- TiPd4Zn3 in I4/mmm, (114) surface: RPBE (remark: on (114), C next to Ti, H to Pd and Ti) barrier to splitting gaseous CH4 in RPBE 1.02 eV, transition-state energy for splitting CH4 in RPBE 1.02 eV, energy of CH4's fragments side by side in RPBE 0.51 eV
- Mg4TeSe2S in P-4m2: DFT-r2SCAN density 3.19 g/cm³, energy above competing phases 33 meV/atom, cohesive energy 3.53 eV/atom
- rhombohedral barium tungsten oxide Ba3W2O9 in R-3c, No. 167: G0W0 from r2SCAN calculated excess of the least direct gap over the band gap by G0W0, before the exciton 0.04 eV
- rhombohedral CaTi(SO4)3 in R3c, No. 161, neutral oxygen monovacancy (V_O): DFT-r2SCAN change of the net moment by a vacancy 0.00 μB